Computed values

NbIr₂Cu (space group I4/mmm) by TM (remark: doubtful: it includes the strain energy of another functional's geometry) -> formation energy -0.4 eV/atom
AuAg₃In₂ (space group Pm) by r²SCAN -> formation energy -0.1 eV/atom